DFT results

With MACE-MPA-0 (machine-learned potential), we obtain for Ir5RuSi4Ta2 (I4/mmm, no. 139) a ΔH_f of -0.60 eV atom⁻¹. With mBEEF, we obtain for CdHg2Se3 (Cc, no. 9) (remark: doubtful: it includes the strain energy of another functional's geometry) a ΔH_f of -0.36 eV atom⁻¹.